When CsRbAl₂S₄ (C2) is calculated with PBEsol, the me* is 0.33 m0.

When MgAgScTe₃ (Cm) is calculated with r2SCAN (remark: doubtful), the me* is 1.54 m0.